{"formula": "4H-SiC", "sg": "P63mc", "case": "Be on Si's site next to Mg on Si's site, 4H polytype, charge 0, spin 1, on the hexagonal site of Si and the hexagonal site of Si, about C1 symmetry, nucleus: C with 4 Si at 1.88 to 1.90 Å, 2.91 Å from the atom with the most spin", "xc": "r2SCAN on HSE06 geometries", "remark": "may be spin-contaminated; in a test radical the isotropic part was over 25% off the all-electron value", "isotropic ¹³C hyperfine coupling constant [MHz]": 9.08, "dipolar part of the ¹³C hyperfine interaction, (A∥ − A_iso)/2 [MHz]": 5.19}